DFT results

[DFT-r2SCAN] trigonal Ta2N (P-3m1), self-supporting film (orientation (0001), thickness 2.94 nm), 18-atomic-layer slab, Ta-terminated on both sides, unrelaxed spacing of 1.26 Å to the subsurface N layer, T = 300 K, transport along [11-20], projected onto atomic spheres: G_surf/G_total (ballistic, surface states having over 75% of their weight within 5 Å of the surface) = 1 %